Simulation summary

formula; symmetry; case; method; remark; result
Li4Zn4As3P; #215; -; PBE+D3(BJ); doubtful: it includes the strain energy of another functional's geometry; E_mix (ref. LiZnP and LiZnAs, both F-43m) 3.244 meV atom⁻¹
(11-20) WSiC2 surface; #160; d_slab = 6.2 Å; PBE; -; specific surface energy 1.9 J/m2